Calculated properties

rhombohedral K$_2$Sn$_2$O$_3$ by MACE-MPA-0+D3(BJ) (machine-learned potential) => maximum phonon frequency at Γ (simulation cell) 631.5 cm⁻¹
CoNi4 (C2/m), (001) surface, 5.2 Å film by r2SCAN => workfunction 4.56 eV
trigonal Te (P3$_2$21), $\mathrm{Bi_{Te}}$ center, 5.56% Bi-doped, under +1.6% (0001) epitaxial strain by rev-vdW-DF2 => calculated energy gap between occupied and unoccupied states 0.000 eV
orthorhombic W$_3$MoSe$_8$ (Pmm2), neutral $\mathrm{V_{Se}}$ center (site 3 of 4), 24-atom simulation cell by PBE+D3(BJ) => calculated maximum gap around the Fermi energy 0.547 eV, calculated energy gap between occupied and unoccupied states 0.547 eV
InGaSe2 (Cm), sheet, 1 layer by PBE+D3(BJ) => electron affinity 4.19 eV
Mg4TeSe3 (P-43m), Bi substituting for Se, 1 in 12 by r2SCAN0 => calculated maximum gap around the Fermi energy 1.593 eV, calculated energy gap between occupied and unoccupied states 0.000 eV, total spin magnetic moment of the cell 1 Bohr magnetons, max. atomic spin moment m$_s$ 0.494 Bohr magnetons
monoclinic Cd$_4$Zn$_2$Te$_3$S$_3$ (C2) by HSE06@PBE => calculated bandgap 1.42 eV
tetragonal Zr$_2$CuSe$_4$ (I4$_1$/amd), neutral $\mathrm{V_{Cu}}$ center, 28-atom cell, chemical potentials of the pure elements by PBEsol => E$_{form}$ -0.32 eV